{"formula": "dititanium carbide(11-20) surface", "sg": "R-3m, No. 166", "case": "film 4.6 angstroms in thickness", "xc": "PBEsol", "theoretical Eg [eV]": 0.00}
{"formula": "ZnHgSSe", "sg": "R3m, No. 160", "xc": "MACE-MPA-0+D3(BJ) (machine-learned potential)", "mean atomic volume [Å³ per atom]": 24.3}